Q: What does DFT (r2SCAN) give for ScNbRhH2 (P4/nmm)?
A: The density is 7.06 g cm⁻³, the decomposition energy (negative if stable) is 72 meV per atom, the cohesive energy is 4.67 eV/atom and the D(E_F) is 0.49 per eV per atom.

As measured, SbOCl (P21/c) has a density of 4.36 g/cm³ (single crystal, X-ray density from cell, X-ray diffraction).
Q: What does r2SCAN+D4 give for SbOCl (Pnma)?
A: The density is 3.93 g cm⁻³ and the decomposition energy (negative if stable) is 34 meV per atom.

Q: What does r2SCAN+rVV10 give for KTlWO4 (C2/m)?
A: The density is 6.33 g cm⁻³, the decomposition energy (negative if stable) is 1 meV per atom and the cohesive energy is 5.37 eV/atom.

Task: estimate the r2SCAN+D4 result for AlI2Cl (Cmc21).
Answer: density 3.26 g cm⁻³